DFT results

MgZn3O4 [Pmn21], O vacancy, site 2a at 0 0.17 0.62, in the growth that favours it most / r2SCAN with HSE06 band edges (remark: further charges may be stable) / charge-state +2 formation energy (EF at the VB maximum) -2.60 eV / charge-state +1 formation energy (EF at the VB maximum) -0.47 eV / charge-state 0 formation energy (EF at the VB maximum) 1.28 eV
Pb3GeO5 [P21], O vacancy, Wyckoff position 2a (0.12, 0.69, 0.89) / DD-RSH-CAM (remark: further charges may be stable) / (+/2+) double donor level above the valence band 2.04 eV / (+/2+) double donor level below the conduction band 1.91 eV / (0/+) donor level above the valence band 2.14 eV / donor ionization energy (0/+) 1.81 eV / (2-/0) transition level above the valence band 3.71 eV / (2-/0) transition level below the conduction band 0.25 eV
C10H8CoN6O4S2 [P-1], (111) surface, ending in H (out of CHN) over H and C, from the bulk band edges / HSE06 / ionization potential 5.89 eV
CaAgF3 (010) [Pnma], terminated by F over Ca, from the bulk band edges / r²SCAN / ionization potential 5.78 eV